NaLiSrGeS4 in I-4; PBEsol; orientationally averaged effective hole mass (harmonic average) 1.276 m_e; shear modulus (VRH average) 16.81 GPa; E$_{VRH}$ 44.20 GPa; maximum zone-centre vibrational frequency of the computational cell 414.4 1/cm; polycrystalline P-wave velocity 4.517 km s⁻¹